{"formula": "PuIn2", "sg": "Cmmm, No. 65", "case": "+0.75% (100) biaxial strain", "xc": "HSE06", "remark": "not the ground state", "magnetic moment per atom [μB/atom]": 0.0}
{"formula": "C8H32B6CrO2", "sg": "P21/c, No. 14", "case": "at 1.5 GPa", "xc": "DD-PBE0", "remark": "not the ground state; doubtful: the cells may be in different spin or electronic states, so their differences needn't come from the stated change", "calculated band gap E_g [eV]": 5.4}
{"formula": "Rh5Ni3", "sg": "I-4m2, No. 119", "xc": "r2SCAN-L", "calculated band gap E_g [eV]": 0.0}
{"formula": "TaNb3Mo3Al", "sg": "R3, No. 146", "xc": "MACE-MPA-0 (machine-learned potential)", "enthalpy of formation [eV/atom]": -0.1}
{"formula": "CrIn2Se2S2", "sg": "Imma, No. 74", "case": "spin-paired calculation", "xc": "r2SCAN", "cell volume per atom [A^3/atom]": 22}
{"formula": "rhombohedral silver bismuth selenide", "sg": "R-3m, No. 166", "case": "at 3 GPa", "xc": "LDA", "optical transition energy (median) [eV]": 2.162}
{"formula": "KFeO6Cl", "sg": "P312, No. 149", "case": "at 5 GPa", "xc": "PBEsol", "maximum site-projected spin moment [Bohr magnetons]": 1.514}
{"formula": "NiCuAl2", "sg": "Imm2", "xc": "EAM (force field)", "remark": "doubtful: it relaxed to a cell whose proportions differ from the given one's by over 8%; without LO-TO splitting", "highest phonon wavenumber at q = 0 (without LO–TO splitting) [cm-1]": 343}
{"formula": "HfRuFeGe", "sg": "F-43m, No. 216", "xc": "HSE06", "calculated band gap E_g [eV]": 1.3}
{"formula": "Li2TlAsI6", "sg": "R-3, No. 148", "xc": "HSE06", "electron effective mass m* [m0]": 0.52}
{"formula": "SrPdIn", "sg": "P-62m, No. 189", "xc": "LDA", "remark": "doubtful", "density of states within about 0.2 eV of the Fermi energy [states/eV per atom]": 0.536}
{"formula": "nickel orthosilicate spinel", "case": "uniaxially strained by -1.5% along [111]", "xc": "HSE06", "remark": "doubtful: two programs disagree under PBEsol", "calculated band gap E_g [eV]": 4.6}